Computed values

Formula	Case	Theory	Remark	Result
the aqueous oxidation of the Si-Ge bond of Si(GeH3)2F-GeH3 (a cluster model of SiGe) by HO2⁻	3 further explicit waters, etchant at 1 mol/L, multistep oxidation	ωB97M-V/SMD//B3LYP-D4	this method missed its lab check; the change with temperature is unreliable; rough, as its top isn't a saddle; ωB97M-V's barriers for Ge and SiGe are far above those from measured etch rates	largest free energy barrier at 80 °C measured from the reactants or any preceding on- or off-pathway minimum 43.2 kJ/mol; log10 of the pseudo-first-order Eyring rate constant per bond in s⁻¹ at 80 °C and 1 mol/L etchant 6.5
aqueous-phase scission of the aluminum–nitrogen bond in Al(OH)2(H2O)-NHAl(OH)2(H2O) (a molecular model for AlN) by the Cl⁻ ion	1 M etchant, 3 more waters treated explicitly, bond from the metal to the incoming group forms first	ωB97M-V/SMD//B3LYP-D4	this method missed its lab check; the change with temperature is unreliable; the metal has fewer neighbors than in many solids, so may react far more easily than its film; the metal may hold too few waters; ωB97M-V's barriers on metals are below measured ones; forms with a further bridge, which can be much lower, were left out	overall free-energy barrier ΔG‡ (80 °C, largest climb from the reactants or any earlier minimum) 64.9 kJ/mol; log10 of the pseudo-first-order Eyring rate constant per bond in s⁻¹ at 80 °C and 1 mol/L etchant 3.3
HF attack on a GeH(SiH3)2-SiH3 cluster representing SiGe with Ge–Si bond rupture in aqueous medium	3 additional explicit water molecules, 1 M etchant, direct pathway without adduct formation	ωB97M-V/SMD//B3LYP-D4	this method missed its lab check; the change with temperature is unreliable; ωB97M-V's barriers for Ge and SiGe are far above those from measured etch rates	overall free-energy barrier ΔG‡ (80 °C, largest climb from the reactants or any earlier minimum) 196.4 kJ/mol; log10 of the pseudo-first-order Eyring rate constant per bond in s⁻¹ at 80 °C and 1 mol/L etchant -16.2
aqueous acid attack by H3O⁺ on cluster-modeled SiO2 (SiF3-OSiH3) with hydrolytic Si-O bond rupture	associative attack at 1 molar etchant, with 3 more water molecules included explicitly	ωB97M-V/SMD//B3LYP-D4	this method missed its lab check; the change with temperature is unreliable; probably too high, as the hydronium must stay beside the bond	overall free-energy barrier ΔG‡ (80 °C, largest climb from the reactants or any earlier minimum) 79.3 kJ/mol; log10 of the pseudo-first-order Eyring rate constant per bond in s⁻¹ at 80 °C and 1 mol/L etchant 1.1; overall free-energy barrier ΔG‡ (160 °C, largest climb from the reactants or any earlier minimum) 97.1 kJ/mol; log10 of the pseudo-first-order Eyring rate constant per bond in s⁻¹ at 160 °C and 1 mol/L etchant 1.2
Si-N bond-breaking step in wet etching of SiCN (modeled by the Si(NH2)3-N(CH3)2 cluster) by liquid water	associative reaction in pure water with 3 more waters included explicitly	ωB97M-V/SMD//B3LYP-D4	this method missed its lab check; the change with temperature is unreliable; ωB97M-V's Si-N barriers are far below those from measured etch rates	overall free-energy barrier ΔG‡ (80 °C, largest climb from the reactants or any earlier minimum) 61.4 kJ/mol; decadic logarithm of the Eyring–Polanyi rate per bond in s⁻¹ at 80 °C in neat water 3.8; overall free-energy barrier ΔG‡ (160 °C, largest climb from the reactants or any earlier minimum) 74.2 kJ/mol; decadic logarithm of the Eyring–Polanyi rate per bond in s⁻¹ at 160 °C in neat water 4.0
oxidative attack by aqueous peroxyacetic acid on the Ge–H bond of the Ge model cluster GeH(GeH3)F-H	extra explicit H2O: 3, etchant: 1 mol/L, reaction type: multistep oxidation	ωB97M-V/SMD//B3LYP-D4	this method missed its lab check; the change with temperature is unreliable; B3LYP-D4 and ωB97M-V disagree, so the saddle may be misplaced; probably too high, as this functional overestimates saddles with a long O-O bond; ωB97M-V's barriers for Ge and SiGe are far above those from measured etch rates	overall free-energy barrier ΔG‡ (80 °C, largest climb from the reactants or any earlier minimum) 142.8 kJ/mol; log10 of the pseudo-first-order Eyring rate constant per bond in s⁻¹ at 80 °C and 1 mol/L etchant -8.3
Si–Cl bond cleavage by F⁻ in Si(SiH3)3–Cl (a cluster model of halogen-etched silicon) in aqueous solution	1 further explicit water, etchant at 1 mol/L, associative path	ωB97M-V/SMD//B3LYP-D4	this method missed its lab check; the change with temperature is unreliable; rough, as its top isn't a saddle; with so few waters the separated reactants lie too high, so the etchant seems too reactive	overall free-energy barrier ΔG‡ (80 °C, largest climb from the reactants or any earlier minimum) 40.6 kJ/mol; log10 of the pseudo-first-order Eyring rate constant per bond in s⁻¹ at 80 °C and 1 mol/L etchant 6.9
breaking of the Si-N bond in a cluster model of SiCN, Si(NH2)3-N(CH3)2, on reaction with HF2⁻ in the aqueous phase	associative attack at 1 molar etchant, with 3 more water molecules included explicitly	ωB97M-V/SMD//B3LYP-D4	this method missed its lab check; the change with temperature is unreliable; ωB97M-V's Si-N barriers are far below those from measured etch rates	overall free-energy barrier ΔG‡ (80 °C, largest climb from the reactants or any earlier minimum) 32.0 kJ/mol; log10 of the pseudo-first-order Eyring rate constant per bond in s⁻¹ at 80 °C and 1 mol/L etchant 8.1